First-principles data

As measured, unstrained MgSiO3 (enstatite, Pbca) has a band gap of 8.8 eV (300 K, normal-incidence specular reflectance).
Q: What does r2SCAN+rVV10 give for high-temperature clinoenstatite (MgSiO3) (C2/c) (-1.5% biaxial strain in the (001) plane)?
A: The calculated minimum direct band gap is 5.603 eV.